optB88-vdW predicts that Sr3GeN3 (R-3, rhombohedral) has an enthalpy of formation of -1.1 eV atom⁻¹.
AM05 gives RuTi4 (I4/m, tetragonal) (remark: doubtful: it includes the strain energy of another functional's geometry) an enthalpy of formation of -0.3 eV atom⁻¹.
r2SCAN predicts that B5N3As2 (Imm2, orthorhombic) has an enthalpy of formation of -0.3 eV atom⁻¹.
SevenNet-l3i5 (machine-learned potential) predicts that In4GaAs4Sb (R3m) has an enthalpy of formation of -0.2 eV atom⁻¹.